First-principles data

HCOO on Cl-precovered Ru(0001) (5.9 Cl/nm²), surface cell area 1.02 nm²; rev-vdW-DF2; shortest bond from adsorbate O to surface Ru: 2.10 Å; O-C bond length within the adsorbate: 1.27 Å; C-H bond length within the adsorbate: 1.10 Å